| Compound | Space group | Case | Functional | Remark | Result |
|---|---|---|---|---|---|
| tantalum disilicide (TaSi$_{2}$) | P6$_{2}$22 | unsupported 0.22-nm-thick nanosheet with (0001) faces, made, thickness of 1 atomic plane | RPBE on rescaled r²SCAN geometries | this method missed its lab check on elements' work functions; the relaxation wasn't fully converged | work function Φ 4.77 eV |
| bare Mo(211) following sulfur adsorption, 12.4 × 10¹⁴ cm⁻² S added | - | surface unit cell of 0.97 nm² | RPBE//r²SCAN+rVV10 | a rebuilt layer, which a real surface needn't reach; r2SCAN+rVV10 missed its lab check on level shifts; r2SCAN+rVV10's magnetism here may be an artefact | Φ 4.95 eV; ΔΦ relative to the unmodified surface 1.02 eV |
| Co | Fm-3m | free-standing 1.27 nm diameter [110] nanowire, 30 atoms per repeat | r²SCAN on rescaled PBEsol geometries | this method missed its lab check on elements' work functions | work function Φ 4.55 eV |
| initially bare Au(100), after adsorbing 0.7 H per nm² | - | 1.34 nm² cell | rev-vdW-DF2//r²SCAN+rVV10 | r2SCAN+rVV10 missed its lab check on level shifts | Φ 5.31 eV; ΔΦ relative to the unmodified surface 0.00 eV |